Computed values

With DFT (r2SCAN), we obtain for WNb<sub>14</sub>Ta (No. 65) a ⟨q<sub>Bader</sub>⟩(Ta) of -0.09 e, a ⟨q<sub>Bader</sub>⟩(Nb) of 0.08 e and a ⟨q<sub>Bader</sub>⟩(W) of -1.00 e. With r2SCAN+U, we obtain for V<sub>2</sub>TiScO<sub>6</sub> (No. 146) a ⟨q<sub>Bader</sub>⟩(Sc) of 2.07 e, a ⟨q<sub>Bader</sub>⟩(Ti) of 2.33 e, a ⟨q<sub>Bader</sub>⟩(V) of 1.79 e and a ⟨q<sub>Bader</sub>⟩(O) of -1.33 e. Calculations on A15 Ti<sub>3</sub>Sb with DFT (r2SCAN) yield a ⟨q<sub>Bader</sub>⟩(Ti) of 0.60 e and a ⟨q<sub>Bader</sub>⟩(Sb) of -1.80 e. Calculations on PtPd<sub>9</sub>La<sub>3</sub>B<sub>2</sub> (No. 164) with DFT (r2SCAN) yield a ⟨q<sub>Bader</sub>⟩(La) of 1.62 e, a ⟨q<sub>Bader</sub>⟩(Pd) of -0.46 e, a ⟨q<sub>Bader</sub>⟩(Pt) of -0.90 e and a ⟨q<sub>Bader</sub>⟩(B) of 0.10 e. Calculations on SnHfY (No. 129) with DFT (r2SCAN) yield a ⟨q<sub>Bader</sub>⟩(Y) of 1.58 e, a ⟨q<sub>Bader</sub>⟩(Hf) of 0.47 e and a ⟨q<sub>Bader</sub>⟩(Sn) of -2.04 e. With DFT (r2SCAN), we obtain for Rh2CuAl3 (Cmmm) a ⟨q<sub>Bader</sub>⟩(Rh) of -2.40 e, a ⟨q<sub>Bader</sub>⟩(Cu) of -1.05 e and a ⟨q<sub>Bader</sub>⟩(Al) of 1.95 e. With DFT (r2SCAN), we obtain for ZnRu<sub>5</sub>Sc<sub>2</sub>B<sub>2</sub> (No. 127) a ⟨q<sub>Bader</sub>⟩(Sc) of 1.59 e, a ⟨q<sub>Bader</sub>⟩(Ru) of -0.52 e, a ⟨q<sub>Bader</sub>⟩(Zn) of 0.08 e and a ⟨q<sub>Bader</sub>⟩(B) of -0.33 e. With DFT (r2SCAN), we obtain for In<sub>4</sub>ZnAu (No. 123) a ⟨q<sub>Bader</sub>⟩(Au) of -1.08 e, a ⟨q<sub>Bader</sub>⟩(Zn) of -0.30 e and a ⟨q<sub>Bader</sub>⟩(In) of 0.34 e. Calculations on Ga<sub>3</sub>CuZr<sub>2</sub> (No. 194) with DFT (r2SCAN) yield a ⟨q<sub>Bader</sub>⟩(Zr) of 1.13 e, a ⟨q<sub>Bader</sub>⟩(Cu) of -0.53 e and a ⟨q<sub>Bader</sub>⟩(Ga) of -0.58 e. Calculations on Np<sub>2</sub>Cs<sub>2</sub>S<sub>5</sub> (No. 64) with r2SCAN+rVV10 yield a ⟨q<sub>Bader</sub>⟩(Cs) of 0.79 e, a ⟨q<sub>Bader</sub>⟩(Np) of 2.02 e and a ⟨q<sub>Bader</sub>⟩(S) of -1.12 e. Calculations on In<sub>4</sub>ZnIr<sub>2</sub> (No. 166) with DFT (r2SCAN) yield a ⟨q<sub>Bader</sub>⟩(Ir) of -1.35 e, a ⟨q<sub>Bader</sub>⟩(Zn) of 0.23 e and a ⟨q<sub>Bader</sub>⟩(In) of 0.62 e. Calculations on Rb<sub>2</sub>CsI<sub>2</sub>Br (No. 139) with r2SCAN+rVV10 yield a ⟨q<sub>Bader</sub>⟩(Cs) of 0.82 e, a ⟨q<sub>Bader</sub>⟩(Rb) of 0.83 e, a ⟨q<sub>Bader</sub>⟩(I) of -0.82 e and a ⟨q<sub>Bader</sub>⟩(Br) of -0.84 e.